Simulation summary

* β-trisilicon tetranitride (P6₃/m), O at the N position paired with a N vacancy defect: HSE (remark: the host may rearrange around O_N–v_N(-3); the host may rearrange around O_N(-1)) association energy for O(N) (q = -1) + Vac(N) (q = -2) → (O(N)–Vac(N)) (q = -3) (> 0 is attractive) 1.00 eV
* ordered Mg₀.₂Zn₀.₈O (P3m1), native Mg interstitial: HSE (remark: further charges may be stable) (2+/+) CTL above the VBM 2.50 eV, (2+/+) CTL below the CBM 0.22 eV, (+/0) CTL above the VBM 2.67 eV, (+/0) CTL below the CBM 0.05 eV
* Y5Ge2O12 (C2/m), neutral Ge vacancy, Ge-rich: r²SCAN formation energy E_f 7.04 eV
* boron nitride (F-43m), C at the B position paired with Mg at the B position: r²SCAN lowest energy found at a separation of 3.61 Å relative to the nearest-neighbor pair (charge state 0) 0.20 eV
* TbMn₆Sn₆ (P6/mmm), (10-11) surface, outermost layer 2 Sn, subsurface 3 Mn: r²SCAN specific surface energy 0.90 J m-2
* Mg₄TeSe₂S (P-4m2), Mg vacancy defect, Wyckoff position 2g (0, 0.5, 0.15): r²SCAN+rVV10 with HSE06 band edges emission bandwidth at 300 K for electron capture by a center of charge -1 0.34 eV
* clinopyroxene zinc metasilicate, native Si interstitial: DD-RSH-CAM (remark: further charges may be stable) (4+/2+) CTL above the VBM 4.79 eV, (4+/2+) CTL below the CBM 3.04 eV, (2+/0) CTL above the VBM 5.88 eV, (2+/0) CTL below the CBM 1.95 eV
* NiF3 (R-3), (0001) surface, ending in half a plane of Ni over 3 F, from the bulk band edges: r²SCAN+U (remark: The electron affinity lies outside the usual range, so it may be wrong) electron affinity χ 9.30 eV